Computed values

LAK on r²SCAN geometries run on amorphous InGaZnO4, O atom (bonded to 2 Ga and 1 Zn; 2.63 Å from the defect) at an O vacancy holding two H (charge 0; as two H on metals; the missing O was bonded to 2 Ga and 1 Zn; nearest metals Ga at 1.7 Å, Ga at 1.9 Å, Zn at 2.0 Å, Zn at 3.8 Å and In at 3.9 Å) (remark: such values missed their lab check; a learned potential made the glass) finished: C_Q(¹⁷O) = 3.18 MHz